Calculated properties

DFT (r2SCAN) gives an In atom (neighbours O at 2.09, 2.10, 2.12, 2.18 and 2.36 Å; nearest metal Ga at 2.89 Å; 5.04 Å from the defect) at an O vacancy (charge +1; the missing O was bonded to 2 In and 1 Ga; nearest metals Ga at 1.9 Å, In at 2.0 Å, In at 2.7 Å, In at 3.3 Å and In at 3.5 Å) in indium gallium oxide (amorphous, 2 In per 1 Ga) (remark: not checked against measurements; a learned potential made the glass; it may ionize in a larger cell; this method's Ga and In couplings were 30 to 70% too small in two measured radicals; the isotropic part lacks core polarization; this form is never the stable one in HSE06) a Fermi contact term for ¹¹⁵In of 184 MHz, a ¹¹⁵In hyperfine coupling tensor principal component (smallest in magnitude) of 180 MHz, a second-strongest principal hyperfine coupling to the indium-115 nucleus of 181 MHz and a largest-magnitude principal value of the ¹¹⁵In hyperfine tensor of 190 MHz.
ωB97M-V/SMD//B3LYP-D4 gives the fourth intermediate in the aqueous cleavage of the Hf-O bond of Hf(OH)3-OZr(OH)3 (a cluster model of doped or mixed HfO2) by H2O2 (keeping its O-O bond) (3 further explicit waters, etchant at 1 mol/L, a path on which the metal first binds the new group; at this point: with the bond whole and a new group other than water on the metal) a Hf-O Wiberg bond order (bond to the leaving group) of 0.21, an IAO-derived charge of the hafnium center of 1.68 e and a leaving O atom charge (IAO) of -0.68 e.
r2SCAN+rVV10 predicts that a surface Hf atom (bonded to 3 O and 4 F, and to N of the adsorbate; 2.7 Å below the adsorbate-free surface's top heavy atom) beside intact adsorbed aniline on amorphous HfO2 with 6.7 F per nm² (coverage 0.84 per nm²) (remark: one small patch, and a learned potential made the glass; the surface is metastable, as it has a lower form) has a shortest Hf–O bond of 2.01 angstrom, a max. Hf-O bond distance of 2.03 angstrom, a shortest Hf–F bond of 2.19 angstrom, a max. Hf-F bond distance of 2.47 angstrom and a Hf–N bond length to the adsorbate of 2.47 angstrom.
r2SCAN-D4//ωB97X-D3(BJ) gives gaseous GeMe (name: methylgermanium) (remark: not checked against measurements) a first vertical ionization energy of 7.19 eV, an adiabatic ionization potential of 7.12 eV, an EA_v of 0.90 eV, an adiabatic electron affinity EA_ad of 0.96 eV and a VDE (anion) of 1.01 eV.
a collision-limit estimate on r2SCAN-D4//PBE0-D3(BJ) gives the gas-phase reaction ZrCl3(OMe) → ZrCl3 + OMe (remark: not checked against measurements) a log10 of the upper-bound first-order rate constant (s⁻¹) in the high-pressure limit at 200 °C of -32.9, a log10 of the upper-bound first-order rate constant (s⁻¹) in the high-pressure limit at 300 °C of -23.9 and a log10 of the upper-bound first-order rate constant (s⁻¹) in the high-pressure limit at 400 °C of -17.6.
DFT (r2SCAN) gives the Cu vacancy on Al-terminated C2/m CuAl(11-1) (reconstructed within the 1×1 surface cell to the lowest energy found, bulk cell angle β = 125°) (remark: not checked against measurements; its lowest form is Al vacancy plus Al on Cu's site; a lower path may exist; this form of the face wouldn't be stable in equilibrium) a Vineyard attempt frequency across [11̄0] of 27 THz and an absolute value of the imaginary vibrational frequency at the transition state, across [11̄0] of 1.0 THz.
collision-limit rate theory on PW6B95-D3(BJ)//ωB97X-D3(BJ) predicts that the gas-phase reaction Al(CH3CH(CH3)O)(CH3)2 + Si(OCH3)(OSiH3)3 → Al(CH3O)(CH3)2 + Si(OSiH3)3(OCH(CH3)2) (second reactant: a molecular model of a methoxy group; surface modeled: silica) (remark: not checked against measurements; no saddle was found, and the real rate may be far lower; the pair has a much lower bound form, so the molecule may stay on the site instead) has a log10 rate constant (upper bound, cm3 molecule-1 s-1, 100 °C, high-P limit) of -10.2, a log10 rate constant (upper bound, cm3 molecule-1 s-1, 200 °C, high-P limit) of -10.2, a log10 rate constant (upper bound, cm3 molecule-1 s-1, 300 °C, high-P limit) of -10.2 and a log10 rate constant (upper bound, cm3 molecule-1 s-1, 400 °C, high-P limit) of -10.2.
scalar-relativistic Hartree-Fock predicts that an isolated pair of neutral O and Re atoms (lowest electronic state found, relative to the separate atoms) (remark: not checked against measurements) has a V(r = 0.2 Å) of 9374.0 eV, a V(r = 0.25 Å) of 5750.4 eV, a V(r = 0.3 Å) of 3733.1 eV, a V(r = 0.35 Å) of 2488.3 eV, a V(r = 0.4 Å) of 1712.4 eV and a V(r = 0.45 Å) of 1216.2 eV.